Computed values

At the r2SCAN+rVV10 level, ThGeTe4 (Cmc2_1) shows a crystal density of 6.69 g cm⁻³, a ΔE vs. competing phases of 33 meV atom⁻¹ and a crystal binding energy relative to isolated atoms of 4.16 eV/atom.